Computed values

Ru (P63/mmc), cleavage through a sheet of Co on Ru sites in the (0001) plane, 3.95 Co per nm² or 1 per 4 primitive cells of the plane, neutral cell, cut between atomic planes 2.13 Å apart by r2SCAN+rVV10 on r2SCAN geometries (remark: the same calculation in r2SCAN missed its lab check) => change in relaxed cleavage energy per cobalt atom (energy of segregation from the crystal to the cleaved surface, negative means embrittlement) -0.46 eV, relative change in relaxed W_sep vs. the pure crystal -4.4 %
amorphous In-Zn oxide (In:Zn = 1:3), In atom (neighbours O at 2.01, 2.02, 2.09 and 2.16 Å; nearest metal Zn at 2.98 Å; 2.45 Å from the defect) at an O vacancy (charge +2; the missing O was bonded to 2 In and 2 Zn; nearest metals In at 2.4 Å, In at 2.5 Å, Zn at 2.5 Å, Zn at 2.9 Å and Zn at 2.9 Å) by LAK ΔSCF on r2SCAN geometries (remark: not checked against measurements; a learned potential made the glass; without the cell's charged background, about 0.2 eV higher per unit of positive charge) => XPS chemical shift ΔEb of the In 3d level relative to its mean in the defect-free film 0.07 eV
gold (Fm-3m, #225), substitutional Li impurity (LiAu) by optB86b-vdW on r2SCAN geometries (remark: not checked against measurements) => solution energy of Li relative to bulk Li -1.35 eV
Si0.5Ge0.5(100)-(2×1):Cl with one Cl per dimer atom, surface Si atom (bonded to Cl, Si and 3 Ge; 2.9 Å below the adsorbate-free surface's top heavy atom) beside intact adsorbed pyridine, adsorbed at a surface density of 0.82 × 10¹⁴ per cm² by r2SCAN ΔSCF on r2SCAN+rVV10 geometries (remark: one random arrangement of the alloy; a bond of the surface opens) => EB(Si 2p3/2) (adsorbate-free surface E_vac = 0, calibrated to one experimental line) 105.84 eV, Si 2p3/2 binding energy shift relative to the substrate peak 0.53 eV, Si 2p3/2 initial-state shift vs. the substrate line 0.48 eV, core-hole screening contribution to the Si 2p3/2 BE shift relative to the substrate signal 0.05 eV
InAl3As4 (P-43m), Ca on In's site, an ordered alloy by HSE06 hybrid DFT (remark: not converged with the cell's size; not checked against measurements) => acceptor ionization energy (0/-) 0.26 eV, E_CBM - E(0/-) 1.89 eV
Ru at the Σ3 (112)[1-10] symmetric tilt grain boundary of bcc W, solute concentration at the boundary of 1 atom/0.74 nm² by DFT (PBEsol) (remark: the same calculation in r2SCAN missed its lab check) => segregation energy at the most stable site, relative to a substitutional site in bulk W (negative = favorable segregation) -0.59 eV
wurtzite CdS (P63mc) with Br on 1.39% of the S sites (2.8×10²⁰ cm⁻³), periodic array of neutral dopants, at the undoped r2SCAN+rVV10 lattice, no spin-orbit coupling by TASK on r2SCAN geometries (remark: not checked against measurements) => Fermi level relative to the conduction band minimum 0.568 eV
Ga-Zn-O in the amorphous phase (Ga:Zn at. ratio 5:1), O atom (bonded to 3 Ga; 2.98 Å from the defect) at interstitial H (charge -1; as H on metal; nearest metals Ga at 1.6 Å, Ga at 2.6 Å, Ga at 2.7 Å, Ga at 2.8 Å and Zn at 2.9 Å) by LAK on r2SCAN geometries (remark: such values missed their lab check; a learned potential made the glass; usually not the lowest form at this charge) => oxygen-17 quadrupolar coupling C_Q 5.38 MHz
(100) surface of silicon, initially bare with p(2×2) buckled dimers, after addition of 13.5 fluorine atoms per square nanometer, one impact of a neutral 50 eV Ar atom, 55° off-normal incidence, trajectory 1.98 Å from F sitting 1.0 Å above the top and 0.81 Å from F sitting 0.9 Å above the top, 0 K substrate, depths referenced to the uppermost host atom, positive downward, negative above it by r2SCAN molecular dynamics (remark: one trajectory, not a mean) => projectile–nearest-atom separation at 0.8 fs 3.25 Å, projectile–nearest-atom separation at 5 fs 2.76 Å, projectile–nearest-atom separation at 9.2 fs 2.36 Å, projectile–nearest-atom separation at 13.4 fs 2.11 Å, projectile–nearest-atom separation at 17.7 fs 2.08 Å, projectile–nearest-atom separation at 21.9 fs 2.27 Å
hydroxylated monoclinic ZrO2(001) with a bridging OH coverage of 7.5 per nm², in which 0.9 OH per nm² have been replaced by F, cell area 1.07 nm² by r2SCAN+rVV10 (remark: from a provisional projection) => ⟨ICOHP⟩ of F–Zr bonds, added F bound to 2 Zr -3.45 eV, ⟨ICOBI⟩(F–Zr), added F, CN_Zr = 2 0.37
Zr2Al2O7 (amorphous), reaction Zr-O + H2 → Zr-H + H-O of one molecule with one Zr-O bond, site: one bond selected for low TS energy, length: 2.12 Å, attacked Zr neighbours: 6 O, leaving O neighbours: 2 Al + 1 Zr, angles to the bond at O: 108°, 130° by rev-vdW-DF2 on r2SCAN+rVV10 geometries (remark: barely checked against measurements; a learned potential made the glass; probably about 0.2 eV too low, to judge by coupled cluster on molecules; the search is unsure in glasses with a metal; the attacked bond doesn't fully break) => TS energy (relative to the isolated molecule and bare glass) 1.20 eV, reaction barrier measured from the molecule's most stable state beside the bond 0.74 eV
HfSSe-on-HfSe2 bilayer, AbC AbC stacked, with the HfSSe layer ordered S-Hf-Se upward, stacking written from the bottom layer up, anion sites capitalized, lattice mismatch fully accommodated by strain by rev-vdW-DF2 (remark: not checked against measurements) => potential step (top vacuum minus bottom vacuum) -3.0 mV, wavenumber of the rigid-layer shear mode 15.3 1/cm, interlayer breathing frequency ωLB in the rigid-layer model 29.4 1/cm
rutile GeO2 (P42/mnm), Si on Ge's site next to a vacancy of O, charge +2, C2v symmetry, atom: the defect's Si, with 5 O as neighbours by r2SCAN meta-GGA => Einstein frequency along the stiffest axis (all other atoms fixed) 598 1/cm, Einstein-oscillator wavenumber ν̃_E for one atom vibrating along its second-stiffest axis in an otherwise rigid lattice 580 1/cm, lowest principal Einstein frequency of the atom with the rest of the lattice held fixed 494 1/cm
fcc nickel, vacancy-assisted diffusion of substitutional Ta on Ni sites, path: the lowest for long-range travel by RPBE (remark: this method missed its lab check) => migration volume (positive if pressure raises the barrier) 2.1 Å^3, lowest slope of migration energy vs. tensile biaxial strain in the (111) plane among hop orientations -46 meV/%, rate of change of the diffusion barrier with equibiaxial tensile strain in the (111) plane, highest value over orientations -22 meV/%, lower limit over orientations of the slope of hopping barrier versus tensile strain, uniaxial loading along [100] -84 meV/%, maximum strain derivative of the migration barrier over orientations, uniaxial stress along [100] (tensile strain positive) 46 meV/%
TS2 (Al–Sb hydrolysis by H2O, AlSb model cluster Al(OH)2(H2O)-SbH2, aqueous phase), 3 further explicit waters, in pure water, hydrolysis; at this point: H transfer by ωB97M-V/SMD//B3LYP-D4 => IAO partial charge of the leaving antimony atom -0.18 e
Sb-site-doped InSb (F-43m) with 9.0×10²⁰ Ge atoms per cm³ (6.25% of that sublattice), periodic dopant array, charge state q = 0, cell fixed to the undoped r2SCAN+rVV10 lattice, no SOC by LAK on r2SCAN geometries (remark: not checked against measurements) => change in VBM energy due to doping, with the host atom cores as reference 0.103 eV, unfolded spectral weight of the valence band maximum 99 %, Ge share of the VB edge 4.7 %, dopant-induced CB edge shift (host-core reference) 0.036 eV, remaining spectral weight at the bottom of the conduction band 100 %, Ge character of the CBM 3.1 %
amorphous SiO2 surface with 1.4 free OH/nm², etch step (*O)2Si(OH)2 + H2O(g) + H2O(g) → (*O)Si(OH)3 + *OH + H2O(g) (H2O breaking the Si-O back bond, with a second H2O as the proton's relay; once the site has reacted with 1 H2O), at the silicon atom originally bound to oxygen at 1.61, 1.62, 1.63 and 1.63 Å, with the 1.63 Å bond being cleaved, 1.45 nm² slab model by r2SCAN+rVV10 (remark: this method missed its lab check on barriers; a better way to the gas may need less; one patch of a glass that a learned potential made; one site of one small amorphous model; the barrier may be largely the molecule's release from another site; the surface is metastable, as it has a lower form) => overall energy barrier (largest increase from any state to a subsequent one, including desorption) 1.19 eV
bare AlN(10-10), surface Al atom (bonded to 3 N, and to C of the adsorbate; 0.2 Å above the adsorbate-free surface's top heavy atom) beside reacted SiMe3(NHSiMe3) (split into C5H16NSi2 (on Al and N) and CH3 (on Al)), coverage 0.59 per nm² by PBEsol ΔSCF on r2SCAN+rVV10 geometries (remark: its lab check passed, but had no case like this; its calibration, in a metal, may not carry over; other products may be lower) => EB(Al 2p3/2) (adsorbate-free surface E_vac = 0, calibrated to one experimental line) 77.81 eV
hydroxylated wurtzite ZnO(0001) (5.6 bridging OH/nm²), Cl atom (bonded to Al, and to Zn of the surface; Cl-Al 2.38 Å, Cl-surface Zn 2.30 Å) of intact adsorbed AlCl3, adsorbed at a surface density of 0.92 × 10¹⁴ per cm² by r2SCAN+rVV10 (remark: the slab has an unscreened polarization field; partly dissociated, with a bond stretched by over 18%; at best metastable, as a reacted form is lower; a bond of the surface opens) => perpendicular height above the outermost heavy atom of the adsorbate-free substrate 1.0 Å
amorphous indium gallium zinc oxide with an atomic ratio of In:Ga:Zn = 1:1:2, O atom (bonded to 1 In, 1 Ga and 1 Zn; 3.08 Å from the defect) at interstitial H (charge -1; as a hydroxyl; nearest metals Zn at 2.4 Å, Zn at 2.4 Å, Zn at 2.5 Å, Zn at 2.8 Å and In at 2.9 Å) by r2SCAN meta-GGA (remark: such values missed their lab check; a learned potential made the glass; it may ionize in a larger cell; metals trap two of the electrons, and in HSE06 such forms are almost never as stable as charge +1; includes a lasting rearrangement of the glass) => oxygen-17 quadrupolar coupling C_Q 5.01 MHz, asymmetry ηQ of the quadrupole coupling tensor 0.35
monoclinic hafnium dioxide (P21/c, #14), H–vacancy complex (H_i–Va_O), 4-coordinate O site, mean O–Hf bond length 2.20 Å, spin-only moments 1 μB (charge 0) and 0 μB (charge -1), charge 0 in a higher-lying local minimum by HISS (remark: one charge is never the lowest (negative U); such values missed their lab check) => Franck–Condon shift dFC in charge state 0, from the geometry of charge state -1 1.73 eV, Franck–Condon shift dFC in charge state -1, from the geometry of charge state 0 1.30 eV
amorphous indium gallium zinc oxide with an atomic ratio of In:Ga:Zn = 2:1:3, In atom (bonded to 5 O; 3.90 Å from the defect) at interstitial H (charge +1; as a hydroxyl; nearest metals Ga at 2.5 Å, In at 2.5 Å, Ga at 2.8 Å, Zn at 2.9 Å and In at 2.9 Å) by LAK on r2SCAN geometries (remark: such values missed their lab check, which had only other elements; a learned potential made the glass) => ¹¹⁵In C_Q -152 MHz
tetragonal (P42/nmc) HfO2 with Nd on 6.25% of the cation sites and compensating vacancies on 1.56% of the O sites, clamped to the polar phase's (111) plane at -2% biaxial strain, in its own lowest orientation, one quasi-random Hf30Nd2O63 cell by DFT (PBEsol) (remark: not checked against measurements; the tetragonal cell is distorted, and is tetragonal only on average) => pseudocubic short-axis length 5.069 Å, intermediate pseudocubic lattice constant 5.092 Å, long-axis lattice parameter of the pseudocubic cell 5.140 Å
inward diffusion of F at the Si/Ti-terminated TiSi(210) surface, axes b < c < a, 1.0 F atoms/nm², from its most stable site on the surface to that up to 2.15 Å deep by BEEF-vdW on rescaled rev-vdW-DF2 geometries (remark: not checked against measurements) => ZPE-uncorrected overall barrier 3.34 eV